Computed values

DFT (r2SCAN) run on tetragonal GaO6PtTa [P4_2nm], (100) surface plane, outermost layer 3 O, subsurface PtGaTa finished: E − E_VBM of occupied surface states = 0.33 eV, offset of the empty surface band minimum below the bulk CBM = 0.35 eV, average surface stress (fxx + fyy)/2 (positive in tension) = 1.4 N/m
DFT (r2SCAN) run on YSc3(BO3)4 [P-1], (1-12) surface, ending in 3 O over O finished: E − E_VBM of occupied surface states = 0.50 eV, average surface stress (fxx + fyy)/2 (positive in tension) = 1.5 N/m
r2SCAN+U run on Sr4Mn3O10 [Cmce], (100) surface, ending in half a plane of O over 2 O and Sr4Mn3O4 finished: E − E_VBM of occupied surface states = 0.91 eV, offset of the empty surface band minimum below the bulk CBM = 0.37 eV, average surface stress (fxx + fyy)/2 (positive in tension) = 0.2 N/m
DFT (r2SCAN) run on CsB5O8 [P21/c], (001) surface, ending in half a plane of O over 2 O, half a plane of B, B, half a plane of B, half a plane of O and O finished: E − E_VBM of occupied surface states = 0.68 eV, average surface stress (fxx + fyy)/2 (positive in tension) = 0.1 N/m
DFT (r2SCAN) run on Rb2RuO4 [Pnma], (010) surface, ending in O over Rb2RuO2 finished: E − E_VBM of occupied surface states = 0.29 eV, average surface stress (fxx + fyy)/2 (positive in tension) = -0.1 N/m
DFT (r2SCAN) run on triclinic As4O20Zr3 [P-1], (1-11) surface plane, outermost layer O, subsurface 2 O (out of 3 O), O (out of 3 O) and As finished: E − E_VBM of occupied surface states = 0.77 eV, average surface stress (fxx + fyy)/2 (positive in tension) = 0.7 N/m
DFT (r2SCAN) run on La3WO6(BO3) [P63], (11-20) surface, ending in La over La and 2 O finished: E − E_VBM of occupied surface states = 0.12 eV, average surface stress (fxx + fyy)/2 (positive in tension) = 0.3 N/m
DFT (r2SCAN) run on monoclinic Bi2O5Sr2 [P2_1/m], (101) surface plane, outermost layer Bi, subsurface O (out of SrO), 2 O, Bi, Sr (out of SrO), Sr and 2 O finished: E − E_VBM of occupied surface states = 0.46 eV, average surface stress (fxx + fyy)/2 (positive in tension) = 0.1 N/m
DFT (r2SCAN) run on GaAl(BO3)2 [R-3], (10-14) surface, ending in 2 O over GaAlB2O2 finished: E − E_VBM of occupied surface states = 0.60 eV, offset of the empty surface band minimum below the bulk CBM = 0.51 eV, average surface stress (fxx + fyy)/2 (positive in tension) = 2.7 N/m
r2SCAN+rVV10 run on trigonal Ba3OS2 [P-3m1], (10-13) surface plane, outermost layer half a layer of O, subsurface Ba finished: E − E_VBM of occupied surface states = 0.20 eV, average surface stress (fxx + fyy)/2 (positive in tension) = 0.1 N/m
DFT (r2SCAN) run on orthorhombic Al3NO3 [Pnma], (100) surface plane, outermost layer half a layer of AlON, subsurface Al2O2, AlON and Al2O2 finished: E − E_VBM of occupied surface states = 1.19 eV, offset of the empty surface band minimum below the bulk CBM = 1.30 eV, average surface stress (fxx + fyy)/2 (positive in tension) = -1.2 N/m
DFT (r2SCAN) run on beta-AgCuO4P, (010) surface plane, outermost layer AgCuO2, subsurface O finished: E − E_VBM of occupied surface states = 0.29 eV, offset of the empty surface band minimum below the bulk CBM = 0.42 eV, average surface stress (fxx + fyy)/2 (positive in tension) = 0.3 N/m
r2SCAN+U run on cubic Cs2F6KMo [Fm-3m], (111) surface plane, outermost layer half a layer of K, subsurface Cs finished: E − E_VBM of occupied surface states = 0.14 eV, average surface stress (fxx + fyy)/2 (positive in tension) = 0.3 N/m
DFT (r2SCAN) run on triclinic NaP2S6Tb [P-1], (-112) surface plane, outermost layer half a layer of S, subsurface half a layer of S and S (remark: 4f levels left out) finished: E − E_VBM of occupied surface states = 0.12 eV, average surface stress (fxx + fyy)/2 (positive in tension) = 0.0 N/m
DFT (r2SCAN) run on triclinic Cl2O3RbSeY [P-1], (011) surface plane, outermost layer Cl, subsurface O finished: E − E_VBM of occupied surface states = 0.26 eV, average surface stress (fxx + fyy)/2 (positive in tension) = 0.5 N/m
DFT (r2SCAN) run on monoclinic CaNb2O11P2 [C2/c], (010) surface plane, outermost layer 2 O, subsurface 2 O finished: E − E_VBM of occupied surface states = 0.23 eV, average surface stress (fxx + fyy)/2 (positive in tension) = -0.3 N/m
r2SCAN+U run on triclinic Hf2MoO6 [P-1], (010) surface plane, outermost layer Hf, subsurface O finished: E − E_VBM of occupied surface states = 0.93 eV, average surface stress (fxx + fyy)/2 (positive in tension) = 0.5 N/m
r2SCAN+U run on Rh2O3(II)-type Fe2O3 [Pbcn], (101) surface, ending in O over Fe finished: E − E_VBM of occupied surface states = 0.17 eV, average surface stress (fxx + fyy)/2 (positive in tension) = -1.8 N/m
DFT (r2SCAN) run on LiIO3 [Pna21], (010) surface, ending in O over O finished: E − E_VBM of occupied surface states = 0.24 eV, average surface stress (fxx + fyy)/2 (positive in tension) = 0.4 N/m
DFT (r2SCAN) run on monoclinic HNaO4Se [P2_1/c], (10-2) surface plane, outermost layer half a layer of O, subsurface H finished: E − E_VBM of occupied surface states = 0.12 eV, average surface stress (fxx + fyy)/2 (positive in tension) = 0.3 N/m
DFT (r2SCAN) run on orthorhombic InS5Sr2Y [Cmc2_1], (100) surface plane, outermost layer half a layer of InS5Sr2Y, subsurface InS5Sr2Y finished: E − E_VBM of occupied surface states = 0.33 eV, offset of the empty surface band minimum below the bulk CBM = 0.26 eV, average surface stress (fxx + fyy)/2 (positive in tension) = 0.2 N/m
DFT (r2SCAN) run on anhydrite (CaO4S) [Cmcm], (100) surface plane, outermost layer O, subsurface CaSO2 finished: E − E_VBM of occupied surface states = 0.21 eV, offset of the empty surface band minimum below the bulk CBM = 0.21 eV, average surface stress (fxx + fyy)/2 (positive in tension) = 0.7 N/m
DFT (r2SCAN) run on YSnF7 [P21/c], (100) surface, ending in F over F finished: E − E_VBM of occupied surface states = 0.58 eV, average surface stress (fxx + fyy)/2 (positive in tension) = 1.1 N/m
DFT (r2SCAN) run on pseudo-scheelite CsO4Re, (011) surface plane, outermost layer half a layer of O, subsurface Re, half a layer of O and O finished: E − E_VBM of occupied surface states = 0.48 eV, average surface stress (fxx + fyy)/2 (positive in tension) = 0.0 N/m